CaAl2Si2-type As$_{2}$BaCd$_{2}$(10-11) surface in P-3m1, top layer Cd, then As, from the bulk band edges by r²SCAN+rVV10 => E$_{vac}$ − E$_{CBM}$ 3.1 eV